{"compound": "In2Al5Sb4As3", "space_group": "R3m", "system": "at a pressure of 2 GPa", "method": "LC-ωPBE+SOC", "computed Eg [eV]": 5.39}
{"compound": "Mo6GaSi", "space_group": "Pm-3", "method": "rev-vdW-DF2", "D(E) averaged from about 0.2 eV below to about 0.2 eV above EF [states/eV per atom]": 0.511}
{"compound": "ScPtAg2", "space_group": "P4/mmm", "system": "at 10 GPa", "method": "r²SCAN", "D(E) averaged from about 0.2 eV below to about 0.2 eV above EF [states/eV per atom]": 0.607, "mean magnitude of the group velocity on the Fermi surface [10⁵ m/s]": 4.681}
{"compound": "Ta2Mn", "space_group": "I4/mmm", "method": "HSE03+SOC", "computed Eg [eV]": 0.00}
{"compound": "Sr2MgWO6", "space_group": "P-1", "method": "PBEsol", "lowest q = 0 optical phonon frequency ν_opt (minus sign if imaginary) [1/cm]": 16.08}
{"compound": "Tl2LiAgThO4", "space_group": "Cm", "method": "PBEsol0+SOC", "V/N [A^3/atom]": 18.8}
{"compound": "CaNi4O8", "space_group": "R-3m", "system": "-1% axial strain in the [0001] direction", "method": "HISS", "largest on-site spin moment [Bohr magnetons]": 1.749, "elastic strain energy [meV/atom]": 0.536, "uniaxial stress σ (positive in tension) [GPa]": -1.446}
{"compound": "Pb2CdI6", "space_group": "P-31m", "system": "at 3 GPa", "method": "r²SCAN+D3(BJ)", "remark": "without LO-TO splitting", "maximum zone-center phonon frequency (no LO-TO splitting) [1/cm]": 132}